Simulation summary

crystal  system  method  C-H distance (reacting bond in the first reactant) [Å]  C-H Mayer bond order (reacting bond in the first reactant)  Hirshfeld charge on the Ru in the first reactant [e]  Hirshfeld charge on the C at the reaction site in the first reactant [e]
gas-phase abstraction Ru(C6H6)(chd) + NH2 → Ru(cyclo[CH2CHCHCHCHCH])(C6H6) + NH3  chd: 1,3-cyclohexadiene  ωB97X-D3(BJ)  1.10  0.94  0.32  -0.08